compound & space group & system & method & remark & result \\
\hline
subsurface interstitial N under the Al/Rh-terminated RhAl(110) surface & - & 1.3 N atoms/nm², most stable site up to 2.15 Å deep & BEEF-vdW on rescaled rev-vdW-DF2 geometries & the same calculation in rev-vdW-DF2 missed its lab check on pure metals & N absorption energy E_abs referenced to gas-phase NH3 − 3/2 H2 (negative values are exothermic) 2.83 eV; energy relative to adsorbed N 1.66 eV \\
AlH3 adsorbed on Al-terminated D023-ZrAl3(110) & - & - & RPBE//rev-vdW-DF2 & the same calculation in rev-vdW-DF2 missed its lab check on binding energies & Gibbs adsorption energy within the harmonic approximation at 200 °C and 10 Pa -0.59 eV; Gibbs adsorption energy within the harmonic approximation at 300 °C and 10 Pa -0.35 eV; Gibbs adsorption energy within the harmonic approximation at 400 °C and 10 Pa -0.10 eV \\
amorphous In-Ga-O with In:Ga = 1:1 & - & O atom (bonded to 2 In and 1 Ga; 3.17 Å from the defect) at an O vacancy with one H 2.1 Å away (charge -1; as H on metal; the missing O was bonded to 1 In and 2 Ga; the metals nearest to the vacant site are Ga at 1.4 Å, In at 1.7 Å, Ga at 2.5 Å, Ga at 3.4 Å and Ga at 3.4 Å) & LAK on r2SCAN geometries & such values missed their lab check; a learned potential made the glass; the structure isn't a minimum in HSE06; metals trap two of the electrons, and in HSE06 such forms are almost never as stable as charge +1 & NQCC C_Q for ¹⁷O 4.75 MHz \\
wurtzite GaN & P63mc & Rh on Ga's site, charge 0, spin 1, about C3v symmetry, nucleus: Ga with 4 N at 1.94 to 1.96 Å, 3.22 Å from the atom with the most spin, mean of 3 alike & HSE06 & the isotropic part lacks core polarization & A_iso(⁶⁹Ga) 17.5 MHz; b(⁶⁹Ga) (axial hf term, A∥ = a + 2b) 1.30 MHz \\
interstitial H in amorphous Sn-Zn oxide (Sn:Zn = 1:2) & - & charge -1, as a hydroxyl whose O is bonded to Zn at 2.15 Å, Sn at 2.27 Å, Sn at 2.33 Å, with the next O 2.29 Å from H & r²SCAN & a learned potential made the glass; this method's wavenumbers just missed their lab check & ν_O-H (harmonic) 3569 cm^-1; r(O–H) 0.977 angstrom; net Bader charge of H 0.60 e \\
a 5-atom Re cluster on bare rutile TiO2(110) & - & lowest form found, unreacted with the surface & rev-vdW-DF2 & the same calculation in r2SCAN+rVV10 missed its lab check; rests on an intact structure that is metastable against reacting with the surface; depends on the slab's thickness & Eb/n relative to isolated adatoms (positive = attractive) 2.23 eV; detachment energy of one atom to an isolated adatom 3.14 eV \\
gas-phase silylation Ni(Me-amd)2 + Si2H6 → Ni(Me-amd)(SiH3) + SiH3N(C(CH3)(NCH3))(CH3) & - & Me-amd: N,N'-dimethylacetamidinate & transition-state theory with Eckart tunneling on ωB97M-V//ωB97X-D3(BJ) & not checked against measurements; needs a change of spin, so may be far slower; another path, which needs no crossing of spins, may set the rate; a far lower saddle may exist; another path may be far faster & log10 of the high-pressure-limit rate constant (cm³ molecule⁻¹ s⁻¹) for the triplet pathway at 100 °C -22.5; log10 of the high-pressure-limit rate constant (cm³ molecule⁻¹ s⁻¹) for the triplet pathway at 200 °C -20.8; log10 of the high-pressure-limit rate constant (cm³ molecule⁻¹ s⁻¹) for the triplet pathway at 300 °C -19.7; log10 of the high-pressure-limit rate constant (cm³ molecule⁻¹ s⁻¹) for the triplet pathway at 400 °C -18.8 \\
wurtzite ZnO & - & N-for-O substitution neighboring an In-for-Zn substitution (NO–InZn), charge +1, spin 1/2, about C1 symmetry, nucleus: In with 3 O at 2.05 to 2.07 Å and 1 N at 2.07 Å, part of the defect, 2.07 Å from the atom with the most spin & HSE06 & the isotropic part lacks core polarization & smallest-magnitude principal component of the indium-115 hyperfine interaction -213 MHz; A(¹¹⁵In) principal value (second largest in magnitude) -223 MHz; A(¹¹⁵In) principal value (largest in magnitude) -227 MHz \\
intermediate of the H2PO4⁻ anion cleaving the Si-O linkage of Si(OSiH3)(CH3)2-OSiH3, an OSG low-k cluster model, in water & - & 3 further explicit waters, etchant at 1 mol/L, associative path; at this point: adduct & ωB97M-V/SMD//B3LYP-D4 & - & Wiberg bond index (WBI) for the Si-O bond to the departing group 0.49; intrinsic atomic orbital (IAO) charge on the Si center 1.63 e; IAO partial charge of the leaving oxygen atom -1.01 e \\
initially bare monoclinic HfO2(-111), then modified (O replaced by 2 Cl: 3.1 per nm²) & - & recoil ejection of Hf from the surface, kick along the outward normal to the Hf atom, which has 4 Hf-O and 2 Hf-Cl bonds to the surface and lies 2.33 Å below the highest atom, 1.31 nm² cell at 0 K, one trajectory after a recoil of 21.91 eV, the departing fragment being the kicked atoms with any ligands that hung on them, less any that have broken away & r2SCAN molecular dynamics & may be off, as the trajectory didn't conserve energy well & magnetic moment within the departing fragment's atomic spheres at 10.52 fs 0.00 μB; magnetic moment within the departing fragment's atomic spheres at 22.73 fs 0.00 μB; magnetic moment within the departing fragment's atomic spheres at 36.5 fs 0.00 μB; magnetic moment within the departing fragment's atomic spheres at 49.27 fs 0.00 μB; magnetic moment within the departing fragment's atomic spheres at 67.8 fs 0.00 μB; magnetic moment within the departing fragment's atomic spheres at 89.2 fs 0.00 μB \\
Q³ α-cristobalite SiO2(101) surface (4.9 SiOH nm⁻²) & - & band of the torsion of OH bonded to Si (one mode per cell) at the reacting site after the step O-Ru(C5H5)* + H2O + H2O → O-Ru(OH)* + CpH + H2O (earlier: RuCp2 binds at O-H and loses Cp as CpH), cell area 1.6 nm² & rev-vdW-DF2 & such values missed their lab check in r2SCAN+rVV10; the product may have lower forms & vibrational frequency in the harmonic approximation 802 cm^-1 \\
non-crystalline Si2N2O & - & reaction Si-N + H2S → Si-SH + H-N of one molecule with one Si-N bond, for one typical Si–N bond of length 1.73 Å, Si bound to 1 O and 3 N, departing N bound to 3 Si, Si–N–Si angles of 108° and 111° to this bond & PBE0-D3(BJ) on r2SCAN+rVV10 geometries & barely checked against measurements; a learned potential made the glass; probably about 0.2 eV too low, to judge by coupled cluster on molecules; the attacked bond doesn't fully break & ΔE‡ (relative to the separated gas molecule and glass) 4.37 eV; reaction barrier measured from the molecule's most stable state beside the bond 4.46 eV \\
alpha-Al2O3 & - & Zn-for-Al substitution neighboring a Hf-for-Al substitution (ZnAl–HfAl), lowest-energy configuration for each charge state & DD-r2SCAN & not checked against measurements & ΔV_rel (q = +1, EF = EV) 15.7 Å^3; ΔV_rel (q = +1, EF = EC) 23.8 Å^3 \\
HCl-covered 4H-SiC(11-20) (14.9 HCl per nm², starting from the bare surface) & - & reaction HCl(g) → HCl(surface, split or whole), 1.07 nm² surface cell & r2SCAN+rVV10 & this method missed its lab check on metals; a rebuilt layer, which a real surface needn't reach & mean ΔE_rxn from zero up to this coverage -2.03 eV; mean reaction energy between 11.2 nm⁻² and this coverage -0.62 eV \\
Si nitride Si-N bond cleavage by OH⁻ (SiF3-N(SiH3)2 cluster, aqueous phase) & - & 6 extra explicit H2O, [etchant] = 1 M, second alternative to the lowest path found, associative & ωB97M-V/SMD//B3LYP-D4 & this method missed its lab check; rough, as a constrained structure stands in for a saddle; ωB97M-V's Si-N barriers are far below those from measured etch rates & maximum Gibbs energy rise from the reactants or any minimum to a later transition state at 25 °C 80.7 kJ/mol \\
gaseous HfCl4(OMe2) & - & name: tetrachloro(dimethyl ether)hafnium & binary-encounter-Bethe (BEB) theory on G0W0 levels//ωB97X-D3(BJ) & not checked against measurements & maximum total electron-impact ionization cross section 25.3 Å²; electron ionization (EI) cross-section peak energy 72 eV \\